| Compound | Case | Method | Remark | Shortest adsorbate-to-substrate Si–Ni bond distance [Å] | Shortest adsorbate-to-substrate H–Ni bond distance [Å] | r$_{max}$(Si–H), adsorbate-internal bonds [Å] | d_Si–Cl of the adsorbed species [Å] |
|---|---|---|---|---|---|---|---|
| SiH$_3$Cl adsorbed on Ni-terminated δ-Ni$_2$Si(100) (axes b < a < c) precovered with 5.7 Cl per nm² | 1.05 nm² cell | rev-vdW-DF2 | the layer rearranges into a higher form than its reference, and a lower one may exist | 2.25 | 1.55 | 1.74 | 2.06 |